Formula; Case; Functional; Remark; Result
Si(100)-p(2×2) (clean, buckled dimers); "surface Si atom (bonded to 4 Si; 1.5 Å below the surface's top heavy atom; one of 8 alike)"; HSE06 ΔSCF on r2SCAN+rVV10 geometries; -; "Si 2p3/2 XPS binding energy on the vacuum scale with single-line experimental calibration 104.33 eV; Si 2p3/2 relative binding energy (substrate line set to zero) 0.04 eV"
surface of dried amorphous SiO2, with exposed Si atoms under strain and 1.4 free OH per square nanometre; "surface Si atom (bonded to 3 O, and to O of the adsorbate; 3.0 Å below the adsorbate-free surface's top heavy atom) beside reacted butanal (inserted into a surface Si-O bond), coverage 0.69 per nm²"; HSE06 ΔSCF on r2SCAN+rVV10 geometries; "its lab check passed, but had no case like this; one small patch, and a learned potential made the glass; the surface is metastable, as it has a lower form; other products may be lower"; "Si 2p3/2 core-electron binding energy (CEBE) from the adsorbate-free substrate's vacuum level on a scale anchored to one measured line 108.80 eV; Si 2p3/2 relative binding energy (substrate line set to zero) -0.05 eV"
clean NiSi(010) surface (indexed in Pnma with b as the shortest axis); "surface Si atom (bonded to 4 Ni and Si, and to C of the adsorbate; 0.2 Å above the adsorbate-free surface's top heavy atom) beside reacted Pt(MeCp)Me3 (split into C8H13Pt (on Si) and CH3 (on Si)), coverage 0.89 per nm²"; PBEsol ΔSCF on r2SCAN+rVV10 geometries; "its lab check passed, but had no case like this; the thin slab distorts; the surface is metastable, as it has a lower form; other products may be lower"; "Si 2p3/2 binding energy (referenced to the Fermi level, calibrated to one measured line) 99.45 eV; Si 2p3/2 relative binding energy (substrate line set to zero) -0.31 eV"